First-principles data

| crystal | symmetry | system | functional | lattice thermal conductivity along c at 300 K by the Boltzmann equation in r2SCAN [W/(m K)] |
|---|---|---|---|---|
| trigonal VAuCu2Se4 | P3_1, no. 144 | temperature: 300 | r2SCAN meta-GGA | 1.16 |